compound & symmetry & case & functional & result \\
\hline
InSc4N5 & R-3m & - & GGA-PBEsol & E_form -1.64 eV/atom \\
molybdenum mononitride & P6_3/mmc, no. 194 & using the NbN cell parameters & optB88-vdW & DOS near E_F (about ±0.2 eV) 0.925 states/eV per atom; ⟨v_F⟩ 3.263 10⁵ m/s \\